Calculated properties

hexagonal Zr3C2 (space group P6_3/mmc) by DFT-r2SCAN → formation enthalpy -0.88 eV atom⁻¹
monoclinic Co4Ni4Si3Ge (space group Pm) by PET-OMat-S (machine-learned potential) → formation enthalpy -0.42 eV atom⁻¹
orthorhombic MnFeP (space group Pnma) by DFT-PBE → formation enthalpy -0.56 eV atom⁻¹
orthorhombic GaAlAsSb (space group Pmm2) by WC (remark: doubtful: it includes the strain energy of another functional's geometry) → formation enthalpy -0.22 eV atom⁻¹